Calculated properties

antipolar orthorhombic (Pbca) Hf0.75Zr0.25O2 with Sr on 6.25% of the cation sites and compensating vacancies on 3.12% of the O sites, stress-free, one quasi-random Hf23Zr7Sr2O62 cell by r2SCAN+rVV10 -> average effective coordination number of Sr 5.9, average first-shell bond length of Sr 2.458 Å, average effective coordination number of Hf 6.6, average first-shell bond length of Hf 2.124 Å, average effective coordination number of Zr 6.5, average first-shell bond length of Zr 2.146 Å